CaMgN (No. 166) was studied in r2SCAN meta-GGA, where its volumetric mass density equals 2.53 g/cm^3, its energy relative to competing phases equals 104 meV per atom, its atomization energy per atom equals 3.61 eV per atom and its total DOS at the Fermi energy equals 0.09 per eV per atom.
Within derived from HSE06, and from the Bethe-Salpeter equation (on r2SCAN's bands, from G0W0's gap), with any spin-orbit correction, In3Sn(PF6)3Cl2 (P1) (gap: G0W0) is found to have a lowest bright exciton energy (incl. any SOC shift) of 5.05 eV.
Be₃P₂ (No. 122) (temperature: 300, bands: hse06, carriers: electrons, doping: 19) was studied in perturbation theory (r2SCAN), where its high-frequency dielectric constant used as input to AMSET equals 9.3.
Cd₂GeTe₄ (No. 82) (temperature: 600, bands: hse06, carriers: electrons, doping: 19) was studied in AMSET without the carriers' screening of phonons (r2SCAN's bands fitted to HSE06's, with spin-orbit coupling), where its AMSET thermopower at n = 10¹⁹ cm⁻³ and T = 600 K equals -282 uV/K, its n-type PF_max at 600 K calculated with AMSET equals 14.1 μW/(cm K²), its n-type PF_max at 600 K (AMSET, best axis) equals 14.6 μW/(cm K²), its n-type power factor anisotropy at 600 K (AMSET, best-axis peak over worst-axis value at the same doping) equals 1.1 and its zT_max (n-type, 600 K, assumed κ_lat) equals 0.59.
Within HSEsol, Na₂Zn₄W₄SiO₁₆F₆ (No. 12) is found to have a calculated E_gap of 4.7 eV.
Within HSE06 hybrid DFT, Ga2Ti2O7 (I4/m) is found to have a calculated E_gap of 3.8 eV.
Within HSE06 hybrid DFT, ZnGa2Ge2O8 (Cmce) is found to have a calculated direct band gap of 3.99 eV.
CaRu₂H₆ (No. 62) was studied in r2SCAN meta-GGA, where its average volume per atom equals 8 Å^3/atom.
Within r2SCAN meta-GGA, PaCuGe (No. 194) is found to have a bulk elastic modulus of 135 GPa.
HfNb₇Mo₄ (No. 164) was studied in DFT (PBEsol), where its average volume per atom equals 17 Å^3/atom.
Fe₃Co₉Si₄ (No. 139) was studied in r2SCAN meta-GGA, where its average volume per atom equals 11 Å^3/atom.
Ca₂Sc₂Hf₅Ni₆Sn₅Bi₂Te₂ (No. 119) was studied in r2SCAN meta-GGA, where its formation enthalpy equals -0.9 eV per atom.